a single Ti adatom at a close-packed step of Rh(100) was studied in r2SCAN+rVV10 (remark: the program warned about an electronic state; the slab's magnetism may be an artefact), where its E_step − E_terrace (adatom at the lower step edge) equals -0.387 eV.